First-principles data

LiSi2P5 (P21/m, no. 11) / r2SCAN+rVV10 / magnetization M 0.00 μ_B/atom